First-principles data

crystal & symmetry & case & theory & remark & surface energy [J/m²] \\
\hline
CaIrSn$_{3}$(100) & I4mm & t$_{film}$ = 4.7 Å & PBEsol & - & 0.7 \\
TlNO$_{2}$(10$\bar{1}$0) & P3$_{1}$21 & t$_{film}$ = 6.4 Å & LDA & doubtful: it includes the strain energy of another functional's geometry & 0.2 \\
TaNiSi & R-3m & (11-20) surface, 5.8 Å film & PBEsol & - & 2.3 \\
NiZnAl4 & I41/amd & (110) surface, 4.1 Å film & SevenNet-l3i5 (machine-learned potential) & - & 1.1 \\